Computed values

formula & space group & case & method & remark & phonon frequency at 50% cumulative lattice thermal conductivity [THz] & Λ$_{ph}$ at 50% cumulative κ$_{ph}$ [nm] \\
\hline
3C-SiC & F$\bar{4}$3m & point defect $\mathrm{Ba_{C}}$, charge state +4, free-carrier scattering neglected, defect concentration 1 × 10²⁰ cm⁻³, T = 300 K, RTA & r2SCAN + T-matrix and Boltzmann transport & this method missed its lab check on dopants that give free carriers; the defect's scattering is probably a little low & 4.5 & 240 \\